First-principles data

| compound | symmetry | system | method | remark | work function [eV] |
|---|---|---|---|---|---|
| WIr | P4/mmm | (110) surface, 7.8 Å film | LDA | - | 5.16 |
| LiZrSe2 | - | (11-20) thin film, about 11 Å thick, with S for the outermost Se | GGA-PBEsol | - | 3.94 |
| cubic MgHfIr2(110) surface | #225 | 11.2 Å film | optB88-vdW | - | 4.61 |
| IrCuZnGa | I-4m2 | (100) surface, 9.5 Å film | TM | - | 4.53 |
| Co3AuSn2 | - | (10-10) thin film, about 11 Å thick (on the ordered crystal's own axes), with Bi for the outermost Sn | GGA-PBEsol | - | 4.16 |
| tetragonal MoGeSi(100) surface | #129 | 13.6 Å film | r²SCAN | - | 4.72 |
| rhombohedral NiAl6(10-10) surface | #148 | 10.5 Å film | GGA-PBEsol | - | 4.16 |
| Cs2BiF6 | P-3m1 | (10-10) surface, 16.8 Å film | HSE | - | 5.31 |
| TaNiGa | - | (110) film, about 12 Å thick, with Sn for the outermost Ga | r²SCAN | - | 4.14 |
| tetragonal Hf2TiCrN4(100) surface | #119 | 6.6 Å film | r2SCAN+rVV10 | - | 2.73 |
| orthorhombic CoNiAs(010) surface | #62 | 7.0 Å film | r²SCAN | - | 4.62 |
| LaPdGa | P-62m | (10-10) surface, 18.6 Å film | HSE | - | 2.36 |
| tetragonal Pt2CuZn(100) surface | #139 | 9.9 Å film | r2SCAN+SOC | - | 4.99 |
| Y5PtTe4 | I4/mmm | (110) surface, 11.9 Å film | GGA-PBEsol | - | 3.22 |
| LaRhPdP2 | P4/nmm | (100) surface, 6.3 Å film | r²SCAN | - | 3.93 |
| orthorhombic CrGe2(001) surface | #62 | 8.2 Å film | r²SCAN | doubtful | 3.91 |
| rhombohedral Ti2RhN(11-20) surface | #166 | 8.7 Å film | BEEF-vdW | - | 3.77 |
| Ca4LaSe5 | - | (001) thin film, about 15 Å thick ({100} on the underlying cubic axes), with Sr for the outermost Ca | HSEsol+SOC | - | 2.09 |
| HfTiNi2 | R-3m | (11-20) surface, 4.1 Å film | r2SCAN+rVV10 | - | 3.80 |
| orthorhombic Ti5WGe2Si2(010) surface | #65 | 8.7 Å film | r²SCAN | - | 3.87 |
| tetragonal ordered Hf0.75Zr0.25Fe(110) surface | #123 | 4.4 Å film | r²SCAN | - | 3.84 |
| rhombohedral BaAgZn2(11-20) surface | #166 | 4.5 Å film | r²SCAN | - | 2.88 |
| RbCO2 | Pbam | (010) surface, 11.3 Å film | HSE | doubtful | 3.97 |
| tetragonal LaRuPdSi2(100) surface | #119 | 12.3 Å film | r²SCAN | - | 4.05 |